Computed values

1. Ba4Se3S5 (P1): DFT (PBE) (remark: doubtful) hole mass (harmonic mean over directions) 1.287 m_e
2. In2AlGaS6 (indium aluminum gallium sulfide) (R3): DFT (PBE) hole mass (harmonic mean over directions) 0.674 m_e, energy of mixing from InGaS3 and InAlS3 in the R3c structure 1.468 meV/atom
3. HfSiO4 (Cmmm): RPBE hole mass (harmonic mean over directions) 1.748 m_e
4. GaAlIn2O6 (gallium aluminum indium oxide) (Pm): DFT (PBE) hole mass (harmonic mean over directions) 1.595 m_e
5. PbBi2Se4 (lead bismuth selenide) (R-3m), atomically thin sheet, 2L: r2SCAN+rVV10 hole mass (harmonic mean over directions) 0.511 m_e
6. Pb4HfZr3S12 (lead hafnium zirconium sulfide) (Pm): WC hole mass (harmonic mean over directions) 0.564 m_e
7. CdBi2O6 (Pmn21): DFT (r2SCAN) hole mass (harmonic mean over directions) 2.467 m_e, highest zone-centre vibration of the computed cell 647.2 cm⁻¹
8. MgGe2O5 (P-1): DFT (PBEsol) (remark: doubtful) hole mass (harmonic mean over directions) 2.847 m_e
9. NaLiTa2O6 (R3): DFT (LDA) (remark: doubtful) hole mass (harmonic mean over directions) 2.078 m_e
10. Sr2HfTiO6 (I4/m): PBE+U (remark: doubtful) hole mass (harmonic mean over directions) 2.021 m_e
11. NaLi7B4O10 (P1): DFT (PBE) hole mass (harmonic mean over directions) 2.925 m_e
12. BiSbSe2Te (R3m): PBE+D3 hole mass (harmonic mean over directions) 0.125 m_e
13. BaPbSr2Sn4O12 (I4/mmm): DFT (r2SCAN) (remark: doubtful) hole mass (harmonic mean over directions) 1.175 m_e
14. Sb3GaSeS3Te2 (Cm), atomically thin sheet, layer number N = 1: r2SCAN+D3(BJ) hole mass (harmonic mean over directions) 0.746 m_e
15. SbI3F8 (P-1): PBE+D3(BJ) (remark: doubtful) hole mass (harmonic mean over directions) 3.708 m_e
16. Sn3S2Se4 (Cm): AM05 (remark: doubtful) hole mass (harmonic mean over directions) 0.461 m_e